Simulation summary

Q: What does DFT (r2SCAN) give for AgIn2AsTe2 [I-4m2]?
A: The lowest zone-centre optic mode frequency (negative when imaginary) is 29.38 cm⁻¹, the average lattice thermal conductivity at 300 K is 2.650 W/m-K, the lattice thermal conductivity perpendicular to the c axis at 300 K is 3.042 W/m-K and the average κ_L at 300 K (isotopically pure) is 2.660 W/m-K.

Q: What does hybrid DFT (HSE06) give for HgCd2TeSe2 [Cm]?
A: The theoretical E_g is 0.39 eV.